Calculated properties

[DD-PBE0 on HSE06 geometries] rutile (TiO2), nearest-neighbor Al(Ti)–v(O) pair, charge 0, spin 1/2, about C1 symmetry, nucleus: Ti with 6 O at 1.86 to 2.04 Å, 2.8 Å from the atom with the most spin (remark: hardly checked against measurements for such a metal; the orbital term is left out, and may be large): axial component of the ⁴⁷Ti hyperfine tensor, (A∥ − a_iso)/2 = 3.10 MHz